Computed values

Ga1 Ir1 Ti1 Zn1 (110) in F4̄3m, 6.5 Å thick film
functional: WC
work function Φ: 4.41 eV

Ag4Cu5, (001) film, about 12 Å thick ({531} on the underlying cubic axes)
functional: optB88-vdW
work function Φ: 4.38 eV

Ge1 Pt1 Yb1 (010) in Pnma, 4.4 Å thick film
functional: SCAN+rVV10
work function Φ: 3.47 eV

Au4 Ni1 Zn3 (110) in P4/mmm, 8.8 Å thick film
functional: HSE06
work function Φ: 4.82 eV

Ta4W4Mo3 in C2/m, (110) surface, 8.9 Å film
functional: HSE06
work function Φ: 4.64 eV

Al3 Ca2 (100) in Fdd2, 10.1 Å thick film
functional: r²SCAN
work function Φ: 3.10 eV

Hf2 N4 Nb1 Zr1 (112̄0) in R3̄m, 6.3 Å thick film
functional: HSE06
work function Φ: 2.91 eV

YAlSi, (110) film, about 7 Å thick (on the ordered crystal's own axes), with Ga for the outermost Al
functional: r²SCAN
work function Φ: 3.92 eV

Au1 Ba1 Bi1 Pt1 Sb1 (010) in P2₁/m, 4.8 Å thick film
functional: r2SCAN+D3(BJ)+SOC
work function Φ: 3.14 eV

Au6 Rh1 Zr2 (001) in C2/m, 12.5 Å thick film
functional: r²SCAN
work function Φ: 4.74 eV

Au3 Ga1 Sn1 (001) in P2₁/m, 8.6 Å thick film
functional: r²SCAN
work function Φ: 4.43 eV

Al1 Ca1 Ni1 (010) in Pbcm, 11.2 Å thick film
functional: r²SCAN
work function Φ: 3.04 eV